Calculated properties

Compound & Case & Method & (1+/1-) transition level above the valence band [eV] & (1+/1-) transition level below the conduction band [eV] \\
\hline
spurrite Ca$_5$Si$_2$O$_{11}$C & H in an interstitial position & DD-RSH-CAM & 5.72 & 2.83 \\